{"compound": "orthorhombic Ti2F3I3", "space_group": "Amm2", "method": "HSE06+D3", "remark": "doubtful: it relaxed to a cell whose proportions differ from the given one's by over 8%", "calculated electronic band gap [eV]": 1.68}
{"compound": "trigonal GaIn3PAs3", "space_group": "P3m1", "system": "(11-20) surface plane, 6.3 Å thin film", "method": "DFT (PBEsol)", "calculated electronic band gap [eV]": 0.94}
{"compound": "monoclinic Ti4Pb2O9ClF", "space_group": "Cm", "method": "HSEsol", "calculated electronic band gap [eV]": 3.47}
{"compound": "rhombohedral Sr-Ni-Al compound SrNiAl2", "space_group": "R3m", "system": "(11-20) surface plane, 4.2 Å thin film", "method": "hybrid DFT (HSE06)", "calculated electronic band gap [eV]": 0.00}